{"formula": "acetic acid adsorbed on amorphous Al2O3 with 7.2 F per nm²", "case": "coverage 0.90 per nm², intact", "xc": "ωB97M-V//r²SCAN+rVV10", "remark": "not checked against measurements; one small patch, and a learned potential made the glass; the surface is metastable, as it has a lower form", "adsorption energy (negative if bound) [eV]": -1.81}
{"formula": "bare (0001) face of ruthenium", "case": "reaction Hf(NO3)4 → HfN4O12* (with its ring open) at a full inhibitor layer of acetylacetone (enol) (bound by Hacac → C5H7O2* + ½ H2; 2.5 per nm²), less one molecule per cell,, 1.57 nm² cell", "xc": "optB88-vdW//r²SCAN+rVV10", "remark": "not checked against measurements; other bonds change too", "transition-state energy relative to the separated reactants [eV]": -4.48, "final-state energy with products adsorbed, relative to reactants at infinite separation [eV]": -5.75}
{"formula": "1:1 complex formation in water (SiF2(OH)2(H2O) + HF ⇄ SiF3(OH)(H2O)2)", "xc": "r²SCAN-D4/SMD//B3LYP-D4 with 12 explicit outer waters", "remark": "not checked against measurements, and ωB97M-V/SMD's mean absolute error on binding constants is 1.8 log units", "common logarithm of the reaction equilibrium constant at 25 °C": 2.3}
{"formula": "ZrO2 in the tetragonal P42/nmc phase with 3.12% calcium and 3.12% molybdenum substitution on the cation sublattice", "case": "stress-free, one quasi-random Zr30CaMoO64 cell", "xc": "DFT-r2SCAN", "remark": "not checked against measurements", "direction-averaged optical permittivity": 5.08}
{"formula": "B-doped wurtzite AlN with B on 16.7% of cation sites", "case": "(0001) film at -3% biaxial strain, one quasi-random Al40B8N48 cell, single domain", "xc": "DFT (LDA)", "remark": "not checked against measurements; linear only in small strains", "piezoelectric coefficient e31 [C m⁻²]": -0.78, "piezoelectric coefficient e15 [C m⁻²]": -0.54, "effective piezoelectric stress coefficient e31,f of a clamped film [C m⁻²]": -0.86}
{"formula": "(110)-oriented silicon terminated with one hydrogen per topmost surface atom", "case": "reaction aniline → NHPh* + H* (by N-H scission, opening one of the surface's Si-Si bonds), 1.25 nm² cell", "xc": "r²SCAN+rVV10", "remark": "this method missed its lab check on barriers", "E_a from the adsorbed state [eV]": 1.58, "transition-state energy relative to the separated reactants [eV]": 1.10}
{"formula": "SO2 on freestanding 1L-MoS2", "case": "coverage 0.72 per nm², intact", "xc": "r²SCAN+rVV10", "net Bader charge of the adsorbate [e]": -0.04, "vacuum energy level shift on adsorption [eV]": 0.00}
{"formula": "N3≡Ga• dangling bond near the Si3N4/Al0.25Ga0.75N polar-face interfaces", "case": "0.6 Å into the Al0.25Ga0.75N from interface 1, the metal face, (0001), of Al0.25Ga0.75N against Si3N4, total charge 0, reaction: Ga• + H2 → Ga-H + H", "xc": "LC-ωPBE", "remark": "one path at one site in one model; the released atom ends up bonded, not free; an end point may not be fully relaxed; the path dips below its start; not checked against measurements", "initial-state energy relative to the isolated neutral dangling bond and gas-phase H2 [eV]": 0.80}
{"formula": "otherwise H-covered 4H-SiC(000-1)", "case": "reaction H2(g) + Cl* → H* + HCl(g) (exchange with a surface group; the two bonds swap partners) at a surface C atom, a neighbouring C bears H, 0.98 nm² cell", "xc": "transition-state theory on rev-vdW-DF2//r²SCAN+rVV10", "remark": "not checked against measurements", "log10 of the reaction rate per free site in s⁻¹ from the gas at 1 Torr and 1100 °C": -3.5, "log10 of the reaction rate per free site in s⁻¹ from the gas at 1 Torr and 1350 °C": -2.1, "log10 of the reaction rate per free site in s⁻¹ from the gas at 1 Torr and 1600 °C": -0.9}
{"formula": "clean C54 TiSi2(001) versus amorphous SiO2 with 4.1 OH groups per nm²", "case": "initial uptake of HfCl4 after the inhibitor 3-hexyne (100 Pa; a full layer wherever it stays), precursor at 10 Pa", "xc": "transition-state theory on rev-vdW-DF2//r²SCAN+rVV10 (no better than guessing on published processes)", "remark": "this method missed its lab check on sticking probabilities; first steps on ideal surfaces, not a film's selectivity; one patch of a glass that a learned potential made; the limits are for a further step that takes 1 s or no time; the slab has a lower form; this approach missed its lab check on selectivity; uptake on TiSi2(001) is rough", "log₁₀ of uptake rate on TiSi2(001) over SiO2 (lower limit, 150 °C)": -27.4, "log₁₀ of uptake rate on TiSi2(001) over SiO2 (lower limit, 250 °C)": -25.2, "log₁₀ of uptake rate on TiSi2(001) over SiO2 (lower limit, 350 °C)": -23.3, "upper-bound log10 uptake-rate ratio TiSi2(001)/SiO2 at 150 °C": -16.7, "upper-bound log10 uptake-rate ratio TiSi2(001)/SiO2 at 250 °C": -14.0, "upper-bound log10 uptake-rate ratio TiSi2(001)/SiO2 at 350 °C": -11.9}
{"formula": "cassiterite (SnO2)", "case": "Mg substitutional on Sn, in its lowest form at each charge", "xc": "DFT-HSE06", "remark": "not checked against measurements", "E(0/1−) - E_VBM [eV]": 0.94, "dε(0/-1)/dP, referenced to the VBM [meV/GPa]": -3, "pressure coefficient of E_C − ε(0/-1) [meV/GPa]": 58}
{"formula": "H⁺ release from aqueous [CoF(H2O)5]⁺ to form dissolved [CoF(OH)(H2O)4]", "xc": "ωB97M-V/C-PCM//B3LYP-D4 with no outer waters and a literature proton hydration energy", "remark": "the same calculation in ωB97M-V/SMD missed its lab check", "pKa (25 °C)": 10.8}
{"formula": "Al1 Pt1", "sg": "P2_13, cubic", "case": "freestanding 0.8-nm-diameter nanowire oriented along the [110] direction, 24 atoms per repeat, as Al12Pt12, 300 K, current along the wire", "xc": "PBEsol + non-self-consistent spin-orbit coupling on rescaled r²SCAN geometries", "remark": "not checked against measurements", "ballistic conductance G with a rigid -0.2 eV shift of the Fermi level [G₀]": 2.89, "ballistic conductance G with a rigid -0.1 eV shift of the Fermi level [G₀]": 2.32, "ballistic conductance G with a rigid +0.1 eV shift of the Fermi level [G₀]": 2.41, "ballistic conductance G with a rigid +0.2 eV shift of the Fermi level [G₀]": 1.95}
{"formula": "gaseous ZrF4(OMe2)", "case": "name: (dimethyl ether)tetrafluorozirconium", "xc": "binary-encounter-Bethe (BEB) theory on Hartree-Fock orbitals with an ωB97M-V threshold", "remark": "not checked against measurements; Hartree-Fock's electronic state may differ from DFT's", "maximum total electron ionization cross section σ_max [Å²]": 13.3, "electron energy E_max at peak ionization cross section [eV]": 106}
{"formula": "dried amorphous SiO2, with strained, exposed Si and 1.4 free OH per nm²", "case": "C atom (bonded to 2 H and 2 C; the lower in binding energy of 2 such) of intact adsorbed BuSH, coverage 0.69 per nm²", "xc": "HSE06 ΔSCF on r²SCAN+rVV10 geometries", "remark": "not checked against measurements; one small patch, and a learned potential made the glass; the surface is metastable, as it has a lower form", "core-level C 1s binding-energy shift (relative to C bonded to 2 H and 2 C in gaseous BuSH, 1.52 and 1.53 Å from its heavy neighbours) [eV]": 0.05}
{"formula": "the gas-phase reaction In(NEt2)3 → In(NHEt)(NEt2)2 + C2H4", "xc": "ωB97M(2)//PBE0-D3(BJ)", "remark": "not checked against measurements", "enthalpy of reaction at 298 K [kJ mol⁻¹]": 78.1}
{"formula": "K–Rb pair (neutral atoms, isolated)", "case": "lowest electronic state found, head-on collision, by centre-of-mass energy", "xc": "scalar-relativistic Hartree-Fock", "remark": "not checked against measurements", "distance of closest approach at 1 eV [Å]": 2.893, "distance of closest approach at 3 eV [Å]": 2.335, "distance of closest approach at 10 eV [Å]": 1.879, "distance of closest approach at 30 eV [Å]": 1.507, "distance of closest approach at 100 eV [Å]": 1.114, "distance of closest approach at 300 eV [Å]": 0.818}
{"formula": "YF3(010)", "case": "reaction Y* + F* + Si(CH3)3(OCH3)(g) → Y(OCH3)* + SiF(CH3)3(g) at a top Y atom (originally bonded to 8 F), 1.66 nm² cell", "xc": "RPBE//r²SCAN+rVV10", "remark": "not checked against measurements", "ΔE of ligand uptake [eV]": 0.19}
{"formula": "bare C54 TiSi2(001) surface", "case": "reaction [C6H6N]* + HfCl4 → Cl* + [C6H6N]HfCl3 at a full inhibitor layer of aniline (bound by aniline → C6H6N* + H*; 4.5 per nm²), 1.57 nm² cell, gas at 10 Pa", "xc": "transition-state theory on r²SCAN+rVV10", "remark": "not checked against measurements; from a constrained structure, not a true saddle; the slab has a lower form; with estimated vibrations", "Arrhenius activation energy at 250 °C, relative to the adsorbed state [eV]": 1.55, "base-10 logarithm of the Arrhenius A factor for reaction from the adsorbed precursor state in s⁻¹ at 250 °C": 13.1, "log10 of the forward rate constant from the adsorbed state (s⁻¹) at 250 °C": -1.8, "log10 of the reactive sticking coefficient at 250 °C": -16.4}
{"formula": "gaseous AsH(tBu)", "case": "name: (tert-butyl)hydridoarsenic", "xc": "binary-encounter-Bethe (BEB) theory on Hartree-Fock orbitals with an ωB97M-V threshold", "remark": "not checked against measurements", "⟨σ_ion v⟩ for Maxwellian electrons at kT_e = 2 eV [m³/s]": 5.5e-16, "⟨σ_ion v⟩ for Maxwellian electrons at kT_e = 3 eV [m³/s]": 3.8e-15, "⟨σ_ion v⟩ for Maxwellian electrons at kT_e = 5 eV [m³/s]": 2.2e-14, "⟨σ_ion v⟩ for Maxwellian electrons at kT_e = 10 eV [m³/s]": 1.1e-13}
{"formula": "the gas-phase reaction Hf(NEt2)4 → Hf(NEt2)3 + NEt2", "xc": "r²SCAN-D4//PBE0-D3(BJ)", "remark": "not checked against measurements", "DH_298 (bond dissociation enthalpy) [kJ mol⁻¹]": 360.0}
{"formula": "cyclo[CH(O)CHCHCHCH]_ads → Cp_ads + O_ads on the (111) facet of Rh", "xc": "r²SCAN+rVV10//rev-vdW-DF2", "remark": "not checked against measurements; the slab's lower magnetic state isn't used", "reaction energy with each species adsorbed separately [eV]": -1.10}
{"formula": "dissociative electron capture by gaseous Hf(O)H2 to give Hf(O)H⁻ and atomic hydrogen", "xc": "PBE0-D3(BJ)//ωB97X-D3(BJ)", "remark": "not checked against measurements", "reaction threshold energy from thermochemistry at 0 K [eV]": 1.53}
{"formula": "the gas-phase ion-pair formation e⁻ + NEt → H2CN⁺ (rearranged) + CH3⁻ + e⁻", "case": "parent molecule: ethylnitrene", "xc": "CCSD(T)//ωB97X-D3(BJ)", "remark": "not checked against measurements", "reaction threshold energy from thermochemistry at 0 K [eV]": 8.21}